DFT results

1. C10H20MgO12 (space group P-1): PET-OMat-S+D3(BJ) (machine-learned potential) lowest optical phonon at the zone centre (negative if imaginary) 57.44 cm⁻¹
2. ordered Hg$_{0.75}$Zn$_{0.25}$S (space group Amm2): Stillinger-Weber (force field) lowest optical phonon at the zone centre (negative if imaginary) 53.57 cm⁻¹
3. Cs$_{2}$BaPb$_{2}$Te$_{4}$ (space group C2/m): MACE-MPA-0+D3(BJ) (machine-learned potential) lowest optical phonon at the zone centre (negative if imaginary) 24.52 cm⁻¹
4. IrCu$_{15}$ (space group P$\bar{6}$m2): SevenNet-0 (machine-learned potential) lowest optical phonon at the zone centre (negative if imaginary) 65.54 cm⁻¹
5. Lu$_{2}$ScAuO$_{6}$ (space group P$\bar{1}$): SevenNet-0 (machine-learned potential) lowest optical phonon at the zone centre (negative if imaginary) 90.05 cm⁻¹
6. VNi$_{7}$ (space group Fm$\bar{3}$m): PET-OMat-S (machine-learned potential) lowest optical phonon at the zone centre (negative if imaginary) 117.1 cm⁻¹
7. Nb$_{5}$Mo$_{4}$Fe (space group P4/mmm): SevenNet-l3i5 (machine-learned potential) lowest optical phonon at the zone centre (negative if imaginary) 40.90 cm⁻¹
8. Mn$_{2}$Zr$_{2}$CSi$_{2}$ (space group I4/mmm): r2SCAN (remark: doubtful) lowest optical phonon at the zone centre (negative if imaginary) 132.5 cm⁻¹
9. YMn₃Zn₉ (space group #12): SevenNet-0 (machine-learned potential) (remark: not the ground state) lowest optical phonon at the zone centre (negative if imaginary) 51.60 cm⁻¹
10. C4H3Cl2NS (space group P21/c), at 3 GPa: HSE06+D3(BJ) lowest optical phonon at the zone centre (negative if imaginary) 25.70 cm⁻¹
11. Nd2Ni4AlSi3 (space group P-4m2): PET-OMat-S (machine-learned potential) lowest optical phonon at the zone centre (negative if imaginary) 93.33 cm⁻¹
12. V$_{3}$Si$_{5}$C$_{8}$ (space group P3m1): PET-OMat-S (machine-learned potential) lowest optical phonon at the zone centre (negative if imaginary) 60.72 cm⁻¹
13. Cs$_{2}$NiH$_{4}$ (space group I4/mmm): SevenNet-0 (machine-learned potential) lowest optical phonon at the zone centre (negative if imaginary) -65.02 cm⁻¹
14. Cu$_{5}$S (space group C2/m): r2SCAN lowest optical phonon at the zone centre (negative if imaginary) -124.8 cm⁻¹
15. Zr$_{3}$RhFe$_{2}$Al$_{3}$ (space group P$\bar{6}$2m): PBEsol lowest optical phonon at the zone centre (negative if imaginary) 126.4 cm⁻¹
16. C$_{2}$H$_{12}$F$_{6}$N$_{6}$Ti (space group C2/m), at 2 GPa: rVV10 lowest optical phonon at the zone centre (negative if imaginary) 57.59 cm⁻¹